First-principles data

HfZrS2Se2 (P21/m), sheet, 2 layers / HISS (remark: doubtful: the k-points may have missed a band edge, or a crossing of bands) / calculated band gap Eg: 1.8 eV
SnGe4Te5 (Cm, #8), (0 1 0) face, 8.4 Å thick / GGA-PBEsol / calculated band gap Eg: 0.5 eV
MoTa3 (I4/mmm, #139) / DFT-LDA / calculated band gap Eg: 0.0 eV
AuLaS2 (C2/m, #12), (0 1 0) face, 4.6 Å thick / HSE06 hybrid DFT / calculated band gap Eg: 3.3 eV
Ga5InN3PAs2 (Cm, #8) / HSE06 hybrid DFT / calculated band gap Eg: 0.0 eV
Sn3HfS5Se3 (Pm, #6), freestanding sheet, 1-layer / r²SCAN+rVV10+SOC / calculated band gap Eg: 0.6 eV
AlIn3Sb3As (Amm2, #38) / HSE06 hybrid DFT / calculated band gap Eg: 0.3 eV
Mg2YNi, (001) film, about 12 Å thick (on the ordered crystal's own axes), with Zn for the outermost Mg / HSE06 hybrid DFT / calculated band gap Eg: 0.0 eV